{"formula": "gas-phase Ru(OAc)₃ fragmentation yielding Ru(OAc)₂ and OAc", "xc": "r²SCAN-D4//ωB97X-D3(BJ)", "remark": "not checked against measurements", "BDE at 0 K [eV]": 3.28}
{"formula": "bulk NiAs-type WN", "case": "fully relaxed cell", "xc": "r²SCAN+rVV10", "remark": "not checked against measurements", "lattice constant a [Å]": 2.826, "lattice constant c [Å]": 5.783}
{"formula": "Mo(110) (clean surface)", "case": "ordered monolayer of the carboxylic acid C3H6O2 (R-COOH → RCOO* + ½ H2, R = ethyl)", "xc": "rev-vdW-DF2", "remark": "this kind of calculation missed its lab check; at one density or more, a carboxylate has bent over, and binds through its carbon too", "molecular areal density of lowest energy per molecule (candidates 3.58, 4.09 and 4.77) [molecules/nm²]": 3.58}
{"formula": "perovskite-phase SrTiO₃ with Zn occupying 1 of the Sr sites in 8 formula units", "case": "stress-free, space group Amm2", "xc": "r²SCAN+rVV10", "remark": "not checked against measurements", "mean distance between strontium and its coordinating neighbours [angstrom]": 2.696, "shortest Sr bond length [angstrom]": 2.466, "effective number of neighbours coordinating strontium": 10.6, "maximum Sr displacement from the ideal position [angstrom]": 0.19, "mean distance between zinc and its coordinating neighbours [angstrom]": 2.096, "shortest Zn bond length [angstrom]": 2.083}
{"formula": "free-standing (001) slab of monoclinic (P21/c) HfO₂ with 8 cation layers", "case": "H₂O uptake: 2 per 26 Å² per face", "xc": "one-shot HSE06 on r²SCAN+rVV10 orbitals and geometries", "remark": "not checked against measurements; sensitive to the arrangement of H; the k-mesh can miss a band edge", "bulk-referenced electron affinity (average of the two surfaces) [eV]": 1.27}
{"formula": "amorphous 5:1:3 indium-gallium-zinc oxide", "case": "Ga atom (neighbours O at 1.80, 1.86 and 1.87 Å; H at 1.70 Å; nearest metal In at 2.95 Å; 1.7 Å from the defect) at an O vacancy holding one H (charge +1; as H on metal; the missing O was bonded to 2 In, 1 Ga and 1 Zn; nearest metals Ga at 2.0 Å, In at 2.3 Å, In at 2.5 Å, Zn at 2.5 Å and In at 3.4 Å)", "xc": "LAK on r²SCAN geometries", "remark": "such values missed their lab check; a learned potential made the glass", "C_Q (e²qQ/h) of ⁷¹Ga [MHz]": -18.4, "quadrupole asymmetry parameter η": 0.66}
{"formula": "gas-phase dissociative electron attachment e⁻ + TiCl4(SMe2) → TiCl3(SMe2)⁻ + Cl", "xc": "r²SCAN-D4//ωB97X-D3(BJ)", "remark": "not checked against measurements", "reaction threshold energy from thermochemistry at 0 K [eV]": 2.15}
{"formula": "uncovered Ru(0001) substrate", "case": "one impact of a neutral 35 eV Ar atom, incident perpendicular to a 0 K slab, targeted 0.1 Å from the middle of the widest opening between the top atoms, undeflected path passing 1.46 Å from one top Ru atom and 1.58 Å from another, depths positive below and negative above the uppermost host atom", "xc": "r²SCAN molecular dynamics", "remark": "one trajectory, not a mean", "net potential-energy increase ΔEp after 41 fs [eV]": 15.93, "net potential-energy increase ΔEp after 107.2 fs [eV]": 23.71, "net potential-energy increase ΔEp after 129.7 fs [eV]": 21.65, "net potential-energy increase ΔEp after 150.2 fs [eV]": 18.33, "net potential-energy increase ΔEp after 189.5 fs [eV]": 19.14, "net potential-energy increase ΔEp after 232.4 fs [eV]": 20.48}
{"formula": "cubic Sc2O3", "sg": "Ia-3", "case": "interstitial H next to interstitial H, in its lowest form at each charge", "xc": "HSE06", "remark": "not checked against measurements", "hydrostatic strain-induced shift in formation energy for charge state q = 0 at ΔV/V = -1.5% [meV]": 73, "hydrostatic strain-induced shift in formation energy for charge state q = 0 at ΔV/V = +1.5% [meV]": -72, "change in defect formation energy at -2% biaxial strain in the (001) plane, most favorable orientation, charge state 0 [meV]": 96, "change in defect formation energy at +2% biaxial strain in the (001) plane, most favorable orientation, charge state 0 [meV]": -118, "E_form(ε = -1%) − E_form(ε = 0), uniaxial σ ∥ [110], q = 0, lowest-energy orientation [meV]": -3, "E_form(ε = +1%) − E_form(ε = 0), uniaxial σ ∥ [110], q = 0, lowest-energy orientation [meV]": -32}
{"formula": "a Ga dangling bond (backed by three N) near the interface of Al2O3 on Al0.25Ga0.75N(0001)", "case": "0.9 Å into the Al0.25Ga0.75N from interface 1, the Ga face, (0001), of Al0.25Ga0.75N against Al2O3, total charge 0, reaction: Ga• + HCl → Ga-Cl + H", "xc": "HISS + transition-state theory with a kT/h prefactor", "remark": "one path at one site in one model; not checked against measurements", "log10 of the backward rate constant in s⁻¹, including ZPE correction, at 125 °C": 4.0, "log10 of the backward rate constant in s⁻¹, including ZPE correction, at 400 °C": 7.9}
{"formula": "Be on the Al site at the 180° domain boundary on the (11-20) plane in wurtzite AlN", "case": "armchair IDB, q = -1, 1 defect per 107 Å² of wall, rigid planar wall motion", "xc": "HSE06 on r²SCAN+rVV10 geometries", "remark": "not checked against measurements; uncorrected for its images' field, which can attract the wall", "energy barrier for the domain wall to step through the defect in the easier direction [eV]": 1.914, "Ea for the wall step through the defect, harder direction [eV]": 1.914, "overall activation energy for the domain wall to cross the defect, easier direction [eV]": 2.144, "overall energy barrier for the domain wall to pass the defect, harder direction [eV]": 2.160}
{"formula": "bare CoSi₂(111) slab whose topmost trilayer is Si–Co–Si", "case": "Cl atom (bonded to Ta; Cl-Ta 2.36 Å) of intact adsorbed TaCl5, adsorbate coverage of 0.91 per nm²", "xc": "r²SCAN ΔSCF on r²SCAN+rVV10 geometries", "remark": "not checked against measurements; at best metastable, as a reacted form is lower", "initial-state part of the Cl 2p3/2 shift (relative to Cl bonded to Ta in gaseous TaCl5, 2.27 Å from its heavy neighbour, after adding the adsorbate-free surface's work function) [eV]": -1.18}
{"formula": "(0001)-cut slab of B4 (wurtzite, P63mc) AlN with 6 cationic layers and vacuum on both sides", "case": "(2×2) cell, F⁻(ads) on the + face, H⁺(ads) on the − face, 2 of each per 33 Å²", "xc": "r²SCAN+rVV10", "remark": "not checked against measurements", "interlayer separation Δz between cation planes 1 and 2 (plane 1 at the positive polar surface) [angstrom]": 2.350, "interlayer separation Δz between cation planes 2 and 3 (plane 1 at the positive polar surface) [angstrom]": 2.436, "interlayer separation Δz between cation planes 3 and 4 (plane 1 at the positive polar surface) [angstrom]": 2.430, "interlayer separation Δz between cation planes 4 and 5 (plane 1 at the positive polar surface) [angstrom]": 2.435, "interlayer separation Δz between cation planes 5 and 6 (plane 1 at the positive polar surface) [angstrom]": 2.412}
{"formula": "diamond cubic silicon", "sg": "Fd-3m, #227", "case": "substitutional antimony atom adjacent to the nitrogen interstitial, overall spin moment 0 μB when the defect charge is +2, 1 μB when it is +1", "xc": "r2SCAN", "remark": "one charge would lose its carrier to a band", "mass-weighted displacement ΔQ between charge states +2 and +1 [amu^½ Å]": 1.70, "largest single-atom relaxation between charge states +2 and +1 [angstrom]": 0.28}
{"formula": "amorphous TiO2 with 4.1 OH per nm²", "case": "reaction O-H* + Hf(MeCp)2Me(OMe) → O-Hf(MeCp)2Me* + MeOH (Hf(MeCp)2Me(OMe) = methoxo(methyl)bis(methylcyclopentadienyl)hafnium), 1.46 nm² cell", "xc": "r²SCAN+rVV10", "remark": "one patch of a glass that a learned potential made", "H–O separation at the saddle point for the bond that forms [angstrom]": 1.23, "Hf–O separation at the saddle point for the bond that forms [angstrom]": 2.61, "O–H separation at the saddle point for the bond that breaks [angstrom]": 1.16, "Hf–O separation at the saddle point for the bond that breaks [angstrom]": 2.10, "lower bound on the imaginary frequency of the transition state [cm^-1]": 447, "zero-point energy correction to the transition-state energy relative to the separated reactants [eV]": -0.01}
{"formula": "platinum dialuminide", "sg": "Fm-3m, #225", "case": "antisite aluminum on the platinum sublattice", "xc": "RPBE + defect scattering theory", "remark": "not checked against measurements; spin-orbit coupling would change it", "dilute-limit defect resistivity per at.% [μΩ cm per at.%]": 3.93}